Calculated properties

rhombohedral aluminum fluoride, interstitial Au | r2SCAN (remark: the guest may have taken a host atom's site) | distance from the Au atom to its nearest neighbour, Al (charge -1): 2.35 Å